Computed values

| compound | space group | system | functional | result |
|---|---|---|---|---|
| PtZn2 | P6_3/mmc | spin-restricted | r2SCAN meta-GGA | theoretical band gap 0.0 eV |
| CaCdVO3Te | P21 | - | r2SCAN meta-GGA | theoretical band gap 0.0 eV |
| AlSn2Se5F | P2/m | - | r²SCAN+rVV10 | density 5.17 g/cm³; energy above competing phases 35 meV/atom; cohesive energy 3.81 eV/atom |
| FeSnO(BO3) | Pnma | - | r²SCAN+U+rVV10 | net magnetic moment 0.0 μB/atom |